DFT results

Formula  Space group  System  Functional  Remark  Result  experimental value
Hf2Ge  I4/mcm  Zr substituting for Hf, 25% Zr  r2SCAN  -  DOS near E$_F$ (about ±0.4 eV) 0.398 states/eV per atom  -
Nb$_2$AlC MAX phase  -  -  PBE  -  DOS near E$_F$ (about ±0.4 eV) 0.381 states/eV per atom  -
Ni$_3$Cl$_5$Br  Cm  -  vdW-DF2  doubtful: it includes the strain energy of another functional's geometry  ΔH$_f$ -0.86 eV/atom  -
Zr2CSn MAX phase  P63/mmc  Si substituting for C, 1 in 8  SevenNet-l3i5 (machine-learned potential)  -  energy of substitution 1.42 eV  -
BaCaZr$_2$O$_6$  P4/mmm  -  rigid-ion Morse (force field)  -  V/N 14.4 Å³/atom  -
Ca$_3$SnH$_2$(110) slab  Cmcm  13.8 Å slab  PBEsol  -  valence band maximum below the vacuum level 2.87 eV  -
β-WP$_2$  -  -  r2SCAN  -  DOS near E$_F$ (about ±0.4 eV) 0.164 states/eV per atom  -
AgCoAl(110) slab  I4mm  12.2 Å slab  PBE  doubtful: it includes the strain energy of another functional's geometry  specific surface energy 1.57 J/m2  -
GeSn$_3$Si$_2$N$_8$  Pm  -  PBE  -  V/N 14.1 Å³/atom  -
NaGaSi2O6  C2/c  Sb substituting for Si, 12.5% Sb  HSE06@PBE  -  calculated max. energy gap near E$_F$ 2.821 eV; calculated HOMO-LUMO gap 1.157 eV; net magnetic moment of the simulation cell (spin only) 0.996 μ_B; largest local spin magnetic moment μ$_{spin}$ 0.201 μ_B  -
MgZnSi$_2$O$_6$  R3  In$_{Si}$ center (site 1 of 2), substitution level 1/8  LDA  -  net magnetic moment of the simulation cell (spin only) 0.997 μ_B; largest local spin magnetic moment μ$_{spin}$ 0.081 μ_B  -
HfO2  P42/nmc  -  PBE  -  ΔH$_f$ -3.51 eV/atom  HfO2 (phase not stated): formation enthalpy = -1118 kJ/mol (298 K)
CaNi$_2$P$_2$(100) slab  I4/mmm  3.9 Å slab  r2SCAN  doubtful: it includes the strain energy of another functional's geometry  specific surface energy 1.18 J/m2  -
WMoO$_2$S$_2$  P$\bar{6}$m2  -  PBE+D3(BJ)  doubtful: the k-mesh, or the interpolation on it, may be too coarse  DOS near E$_F$ (about ±0.4 eV) 0.142 states/eV per atom  -
GeSi2C2Sn  Cm  -  r2SCAN  -  lattice constant a 11.43 angstrom; lattice constant b 3.481 angstrom; unit cell dimension c 5.036 angstrom  -
VSnSe4  C2/m  sheet, 1 layer  PBEsol  -  work function φ 5.38 eV  -
HfTiN2  P2/m  -  PBE  -  lattice constant a 4.407 angstrom; lattice constant b 4.413 angstrom; unit cell dimension c 6.991 angstrom  -
SnGe  F-43m  (110) surface, 10.8 Å film, hydrogen-capped  PBE  -  electron affinity 3.91 eV  -
SnS(010) slab  Pnma  8.0 Å slab  WC  doubtful: it includes the strain energy of another functional's geometry  specific surface energy 0.43 J/m2  -
LiMgH$_3$  R3c  neutral Mg$_{Li}$ center, 70-site supercell, all Δμ = 0 relative to the elemental phases  PBEsol  doubtful: it includes the strain energy of another functional's geometry  formation enthalpy 2.01 eV  -
fluorite-type SrCl$_2$  -  Ag$_{Sr}$ center, substitution level 1/8  PBE  -  calculated max. energy gap near E$_F$ 3.922 eV; calculated HOMO-LUMO gap 0.000 eV  undoped SrCl2 (Fm-3m): band gap = 7.5 eV
Na$_2$AgAl$_3$O$_6$  C2/m  -  PBE  -  directionally averaged hole effective mass (harmonic mean) 1.078 m_e; max. Γ phonon freq. (computed cell) 610.3 1/cm  -
Si$_3$C  P$\bar{4}$m2  Al$_{Si}$ center (next to 4 Si), doped with 4.17% aluminum  WC  -  DOS near E$_F$ (about ±0.4 eV) 0.197 states/eV per atom  -
In2GaAl3N6  Cm  -  PET-MAD-S 1.6+D3(BJ) (machine-learned potential)  -  V/N 12.0 Å³/atom  -
SnSi$_3$  Cm  -  LDA  -  V/N 22.6 Å³/atom  -
TiTaSi$_2$(100) slab  Immm  7.1 Å slab  PBE  -  work function φ 4.04 eV  -
SnSi$_3$CGe$_3$  Cm  -  PBEsol  doubtful  G$_{Hill}$ 58.10 GPa; aggregate Young's modulus Y (VRH) 143.1 GPa; ν$_H$ 0.231; estimated Vickers hardness (empirical correlation) 8.773 GPa; aggregate compressional wave velocity V$_P$ 6.034 km/s; polycrystalline transverse sound velocity 3.568 km/s  -
FePdNi(010) slab  Imm2  8.8 Å slab  PBEsol  -  mean NN distance 2.484 angstrom; film thickness measured between the outermost atomic centers 7.092 angstrom; shortest interatomic distance 2.425 angstrom  -
rock salt PbSe  -  -  r2SCAN  -  ΔH$_f$ -0.68 eV/atom  formation enthalpy = -102.9 kJ/mol (298 K)
ThCu2Si2  P4/nmm  (100) surface, 8.2 Å film  r2SCAN  -  work function φ 4.08 eV  -
Be$_{12}$Pt  I4/mmm  neutral Va$_{Be}$ center (site 2 of 3), supercell size: 52 atoms  PBE  -  average nearest-neighbor outward relaxation at the defect site -0.028 angstrom; maximum host-atom displacement 0.097 angstrom  -
Al  Fm$\bar{3}$m  neutral O$_{i}$ center, supercell size: 27 atoms  LDA  -  DOS near E$_F$ (about ±0.4 eV) 0.382 states/eV per atom  -